At the PET-MAD-S 1.6 (machine-learned potential) level, Ga4AlN5 (space group R3m) (remark: without LO-TO splitting) shows a highest-frequency Γ mode without LO–TO splitting of 786 cm⁻¹.